Calculated properties

Cu<sub>2</sub>DyO<sub>2</sub>Se<sub>2</sub>Tb [P4mm]; DFT-r2SCAN (remark: 4f levels left out); E above hull: 8 meV per atom; density ρ: 8.11 g cm⁻³
FeIr<sub>4</sub>Ti<sub>5</sub> [P4/mmm]; DFT-r2SCAN; volume-normalized absorption cross section of a small nanosphere in water (400–700 nm): 9.1 μm²/μm³; volume-normalized absorption cross section of a small nanosphere in water (700–1350 nm): 4.6 μm²/μm³
Sc2Se3 [C2/c]; DFT-r2SCAN; stiffness matrix element C<sub>44</sub>: 47.6 GPa; stiffness matrix element C<sub>55</sub>: 40.2 GPa; stiffness matrix element C<sub>66</sub>: 33.0 GPa; stiffness matrix element C<sub>15</sub>: -4.7 GPa; stiffness matrix element C<sub>25</sub>: 11.4 GPa; stiffness matrix element C<sub>35</sub>: 0.5 GPa
PrPt<sub>5</sub> [P6/mmm]; DFT-r2SCAN; E<sub>form</sub>: -0.78 eV per atom
LaMnRhP2 [I-4m2]; DFT-r2SCAN; band center ε_4d − E<sub>F</sub> of occupied Rh states: -3.39 eV; electron occupation of the 3p subshell per phosphorus atom: 3.7; band center ε_3p − E<sub>F</sub> of occupied P states: -4.20 eV
MnNiPtV [Pmmm]; DFT-r2SCAN; real part of the dielectric function at 633 nm: 11; dielectric loss factor ε″ at 633 nm wavelength: 52
AgAl<sub>3</sub>Pd<sub>12</sub> [P4/mmm]; DFT-r2SCAN; CIE L*: 83; CIE 1976 a* coordinate: 0.00; CIE b*: 4; CIE 1976 a,b chroma: 4
AgAl<sub>2</sub>Ca<sub>8</sub> [Immm]; DFT-r2SCAN; volume per atom: 31.8 Å3/atom
BaCr<sub>9</sub>Ga<sub>3</sub>O<sub>19</sub> [P6<sub>3</sub>mc]; r²SCAN+U; E<sub>form</sub>: -2.41 eV per atom
Ba2TiVS6 [C2/m]; DFT-r2SCAN; E<sub>form</sub>: -1.76 eV per atom
CoFr<sub>3</sub>O<sub>3</sub> [P2<sub>1</sub>/m]; DFT-HSE06; max abs(m) in Co atomic spheres: 2.72 μ_B; max abs(m) in O atomic spheres: 0.34 μ_B
CsTe<sub>2</sub>Y [R-3m]; r²SCAN+rVV10; pressure coefficient of the band gap dE_g/dP: -85.8 meV/GPa; calculated band gap volume deformation potential: 2.66 eV; calculated slope of the minimum direct gap vs. ln(V/V<sub>0</sub>): 1.18 eV; bulk modulus B: 31.0 GPa
BaCs<sub>2</sub>NpO<sub>6</sub> [Fm-3m]; DFT-r2SCAN; magnetic moment at the Np site: 0.04 μ_B; magnetic moment at the O site: 0.14 μ_B
MoZr<sub>5</sub> [P4/mmm]; DFT-r2SCAN; spectral extent of optical hyperbolicity: 0.00 eV; average interband dielectric loss factor ε″ over the 800–2500 nm band: 45
Al<sub>3</sub>CrTa<sub>2</sub> [R-3m]; DFT-r2SCAN; reflectance at a wavelength of 450 nm: 52 %; reflectance at a wavelength of 550 nm: 54 %; reflectance at a wavelength of 633 nm: 55 %; reflectance at a wavelength of 650 nm: 55 %
InNi<sub>2</sub>Ti<sub>2</sub> [P4/mbm]; DFT-r2SCAN; volume-normalized absorption cross section of a small nanosphere in water (400–700 nm): 13 μm²/μm³; volume-normalized absorption cross section of a small nanosphere in water (700–1350 nm): 4.2 μm²/μm³